Calculated properties

We ran PBEsol at r2SCAN's lattice on the Vac_Sc–N_O center in C-type scandium(III) oxide (charge 0, C1 symmetry, local vibrational mode: the only one, mainly a stretch of O-N) (remark: its lab check passed, but had no case like this) and found that its harmonic vibrational frequency is 1456 1/cm. We ran DFT-PBEsol on the band of the symmetric C-H stretch of CH3 bonded to C (2 modes per cell) at the reacting site after the step SiH3(NiPr2) → SiH3* + NiPr2* on adsorbate-free Mo(110) (1.1 nm² per periodic cell) (remark: such values missed their lab check in r2SCAN+rVV10; the product may have lower forms) and found that its intensity-weighted average harmonic wavenumber is 2943 1/cm. We ran rev-vdW-DF2 on the band of the Si-O stretch of OH bonded to Si (mixed with the bend of OH bonded to Si; motion of the slab's own bonds; the higher in wavenumber of 2 such; one mode per cell) at the reacting site before the step O-H* + O-SiCl3* → (O)2SiCl2* + HCl (earlier: SiCl4 binds at O-H and loses Cl as HCl) on amorphous SiO2 with a surface OH density of 4.1 nm⁻² (1.5 nm² per periodic cell) (remark: such values missed their lab check in r2SCAN+rVV10; one small patch, and a learned potential made the glass) and found that its harmonic frequency is 1014 1/cm. When the band of the Si-Cl stretch of Cl bonded to Ir and Si (mixed with the bend of IrH bonded to 9 Ir and Si; symmetric Ir-Si stretch of SiH bonded to Cl and two Ir; the lower in wavenumber of 2 such; one mode per cell) at the reacting site before the step SiH2Cl* → SiH2* + Cl* (earlier: SiH2Cl2 dissociates at its bond to Cl) on adsorbate-free Ir(111) (1.0 nm² per periodic cell) is calculated with DFT-PBEsol (remark: such values missed their lab check in r2SCAN+rVV10; one H had left the Si atom beforehand, which the equation doesn't show), the harmonic frequency is 376 1/cm. When the Y_Al–B_Al center in wurtzite aluminium nitride in P6_3mc (charge -1, Cs symmetry, local vibrational mode: the 3rd highest of 3, mostly of atoms other than the defect's B, in a phonon gap) is calculated with HSE06 at r2SCAN's lattice (remark: its lab check passed, but had no case like this), the harmonic vibrational frequency is 603 1/cm. When a gain peak (mostly the symmetric C-H stretch of CH3 bonded to N) in the infrared difference spectrum (after less before, reacting groups only, field normal to the surface, 20 cm-1 line width) of the step SiMe3(NMe2) → SiMe3* + NMe2* on adsorbate-free β-Si3N4(0001) surface (1.5 nm² per periodic cell) is calculated with r2SCAN+rVV10 (remark: such values missed their lab check in r2SCAN+rVV10; the product may have lower forms), the harmonic frequency is 2976 1/cm. When the F_i–F_i center in α-gallium(III) nitride (charge -1, Cs symmetry, further mode above the host's phonon bands: the 3rd highest of 3, largest on an N with 4 Ga as neighbours) is calculated with DFT (r2SCAN), the harmonic vibrational frequency is 762 1/cm. We ran PBEsol at r2SCAN's lattice on N on Se's site next to a vacancy of Se in zinc-blende ZnSe in F-43m (charge +1, Cs symmetry, local vibrational mode: the highest of 4, mainly a stretch of Zn-N) (remark: the structure may be metastable in r2SCAN) and found that its harmonic vibrational frequency (64-site supercell, single k-point) is 595 1/cm. When the band of the O-H stretch of weakly hydrogen-bonded OH bonded to three Zn (one mode per cell) at the reacting site after the step O-H* + MoO2Cl2 → O-MoO2Cl* + HCl on hydroxylated wurtzite ZnO(0001), with 5.6 bridging OH per nm² (1.1 nm² cell) is calculated with r2SCAN+rVV10 (remark: such values missed their lab check in r2SCAN+rVV10; the slab has an unscreened polarization field; the product may have lower forms), the harmonic frequency is 3787 1/cm and the ν̃_harm with H replaced by ²H is 2758 1/cm. When the band of the Mo-O stretch of O bonded to Ge and Mo (one mode per cell) at the reacting site after the step MoO2Cl2 → MoO2Cl* + Cl* on clean germanium (100) surface with p(2×2) dimer buckling (1.3 nm² per periodic cell) is calculated with rev-vdW-DF2 (remark: the product may have lower forms), the harmonic frequency is 668 1/cm. When Si on B's site next to interstitial H in BN in F-43m (charge 0, C3v symmetry, local vibrational mode: the highest of 2, mainly a stretch of Si-H) is calculated with DFT (r2SCAN), the harmonic vibrational frequency is 2698 1/cm and the harmonic wavenumber with deuterium substituted for the hydrogen atom of the defect is 1935 1/cm. We ran PBEsol at r2SCAN's lattice on the N_i–As_Si center in 4H-carborundum (4H polytype, charge +1, C1 symmetry, local vibrational mode: the 2nd highest of 4) and found that its harmonic vibrational frequency is 990 1/cm. When the band of the symmetric Mo-O stretch of O bonded to Mo and two Zr (mixed with the skeletal bend at Zr bonded to seven O; skeletal bend at Zr bonded to six O; one mode per cell) at the reacting site after the step O-H* + MoO2Cl2 → O-MoO2Cl* + HCl on hydroxylated (001) surface of monoclinic ZrO2 with 7.5 bridging OH groups per nm² (1.1 nm² per periodic cell) is calculated with DFT-PBEsol (remark: such values missed their lab check in r2SCAN+rVV10; the product may have lower forms; less sure, as it couples to atoms that were held), the harmonic frequency is 628 1/cm. We ran r2SCAN+rVV10 on the band of the O-H stretch of OH bonded to Hf (one mode per cell) at the reacting site before the step O-H* + HfCl4 → O-HfCl3* + HCl on amorphous HfO2 with a surface OH density of 6.7 nm⁻² (1.2 nm² per periodic cell) (remark: such values missed their lab check in r2SCAN+rVV10; one small patch, and a learned potential made the glass) and found that its harmonic frequency is 3841 1/cm, its Morse-estimated fundamental ν01 is 3654 1/cm and its ν̃_harm with H replaced by ²H is 2797 1/cm. We ran r2SCAN+rVV10 on the band of the skeletal bend at CH bonded to two C and Ru (the 3rd highest in wavenumber of 3 such; 3 modes per cell) at the reacting site after the step RuCp2 → Ru(C5H5)* + C5H5* on bare Ru(0001) (1.0 nm² cell) (remark: such values missed their lab check in r2SCAN+rVV10; the product may have lower forms) and found that its intensity-weighted average harmonic wavenumber is 583 1/cm and its ν̃_harm with H replaced by ²H is 509 1/cm. When B on Ge's site next to P on Si's site in zinc-blende SiGe in F-43m (an ordered alloy, charge 0, C3v symmetry, local vibrational mode: the 3rd highest of 5, 2-fold degenerate, in a phonon gap) is calculated with DFT (r2SCAN) (remark: its lab check passed, but had no case like this), the harmonic vibrational frequency is 326 1/cm and the harmonic vibrational frequency (64-site supercell, single k-point) is 329 1/cm.